First-principles data

amorphous InGaZnO_x (In/Ga/Zn molar ratio 4/2/3), O atom (of a hydroxyl; neighbours Ga at 2.11 Å (which has 6 O), In at 2.18 Å (6 O), In at 2.51 Å (6 O); H at 1.008 Å; 1.01 Å from the defect) at interstitial H (charge +1; as a hydroxyl; nearest metals Ga at 2.5 Å, In at 2.5 Å, In at 2.6 Å, Ga at 2.7 Å and In at 2.8 Å)
functional: r2SCAN ΔSCF
remark: a learned potential made the glass; without the cell's charged background, about 0.2 eV higher per unit of positive charge
core-level O 1s binding-energy shift (relative to its element's mean in the defect-free film): 0.95 eV